CoFeSe in P-3m1, #164 / SOGGA / reflectivity at 589 nm: 56.03 % / real part of the complex refractive index at 589 nm: 3.002 / optical extinction coefficient at a wavelength of 589 nm: 3.360 / real part of the complex refractive index at 193 nm: 1.736 / optical extinction coefficient at a wavelength of 193 nm: 1.746